Calculated properties

1. Rh(EtCp)(chd) adsorbed on Rh(111), chd: 1,3-cyclohexadiene: rev-vdW-DF2 (remark: this method missed its lab check) adsorption energy (negative if bound) -1.50 eV, formation energy (against Rh(s), CH4(g) and H2(g)) 12.21 eV
2. SiH(NMe2)3 adsorbed on hydroxylated anatase TiO2(001), with 4.7 terminal OH per nm², coverage 0.78 per nm², intact: ωB97M-V//r²SCAN+rVV10 (remark: not checked against measurements; the real surface's reconstruction is left out; at best metastable, as a reacted form is lower in r2SCAN+rVV10) adsorption energy (negative if bound) -1.09 eV
3. CO adsorbed on α-cristobalite SiO2(101) with 2.4 OSiMe3 and 2.4 OH per nm², coverage 0.61 per nm², intact: ωB97M-V//r²SCAN+rVV10 (remark: not checked against measurements; one of several forms of this termination) adsorption energy (negative if bound) -0.28 eV
4. Hacac adsorbed on Sc/Si-terminated ScSi(010) (axes c < a < b), Hacac: acetylacetone (enol): optB88-vdW//rev-vdW-DF2 (remark: the same calculation in rev-vdW-DF2 missed its lab check; the program warned about an electronic state) adsorption energy (negative if bound) -2.95 eV, formation energy (against CH4(g), H2O(g) and H2(g)) 2.28 eV
5. AsH3 on the bare ruthenium (0001) surface, coverage 0.99 per nm², intact: vdW-DF2 (remark: the same calculation in r2SCAN+rVV10 missed its lab check; at best metastable, as a reacted form is lower in r2SCAN+rVV10) adsorption energy (negative if bound) -0.78 eV
6. F2 adsorbed on Si0.5Ge0.5(100)-(2×1), with one Cl on each dimer atom, coverage 0.82 per nm², intact: r²SCAN+rVV10 in VASP (remark: not checked against measurements; one random arrangement of the alloy; at best metastable, as a reacted form is lower in r2SCAN+rVV10) adsorption energy (negative if bound) -0.16 eV
7. Ru(EtCp)2 adsorbed on 4H-SiC(0001), with one OH on each top Si atom, coverage 1.02 per nm², intact: RPBE-D3//r²SCAN+rVV10 (remark: not checked against measurements; an idealized termination) adsorption energy (negative if bound) -0.73 eV
8. Pt(PF3)4 adsorbed on hydroxylated α-Al2O3(0001), with 15.3 bridging OH per nm², coverage 0.73 per nm², intact: r²SCAN+rVV10 (remark: not checked against measurements) adsorption energy (negative if bound) -0.78 eV
9. TiBr4(ads) on TiN(100) with N/Ti termination: rev-vdW-DF2 (remark: this method missed its lab check) adsorption energy (negative if bound) -3.78 eV, formation energy (against Ti(s), HBr(g) and H2(g)) -8.67 eV
10. HfCp(NMe2)3 adsorbed on Si(111), with one H on each top Si atom, coverage 0.87 per nm², intact: HSE06-D3//r²SCAN+rVV10 (remark: not checked against measurements) adsorption energy (negative if bound) -0.73 eV
11. Zr(NMe2)4 adsorbed on bare rutile SnO2(110), coverage 0.78 per nm², intact: rev-vdW-DF2//r²SCAN+rVV10 (remark: not checked against measurements; its spin isn't that in which it was relaxed; the gap nearly closes, so it's sensitive to the cell and method; depends on the slab's thickness) adsorption energy (negative if bound) -3.86 eV
12. C2H2 on hydroxylated monoclinic HfO2(-111) with 2.3 terminal and 2.3 bridging OH per nm², coverage 0.76 per nm², intact: r²SCAN+rVV10 (remark: not checked against measurements; a bond of the surface opens) adsorption energy (negative if bound) -0.72 eV